Calculated properties

a-InGaZnO<sub>4</sub> model prepared by cooling at 3 K/ps, Ga atom (bonded to 4 O; 3.95 Å from the defect) at an O vacancy holding two H (charge +2; as one H on metal and a hydroxyl; the missing O was bonded to 2 In and 1 Ga; nearest metals Ga at 1.9 Å, In at 2.0 Å, In at 2.3 Å, Ga at 3.3 Å and Zn at 3.6 Å)
functional: r2SCAN meta-GGA
remark: not checked against measurements; a learned potential made the glass; without the cell's charged background, about 0.2 eV higher per unit of positive charge; with the core hole its sign may differ
initial-state gallium 1s core-electron binding energy minus its mean value in the film without defects: -0.71 eV
defect-induced initial-state shift in the Ga 1s binding energy of the same atom: -0.05 eV